DFT results

## beta-SbO2 (C2/c), (110) surface, 7.9 Å film
PBE+D3(BJ) results
workfunction: 6.28 eV

## L11 PtCu (R-3m), (10-10) surface, 5.5 Å film
DFT (LDA) results
workfunction: 5.28 eV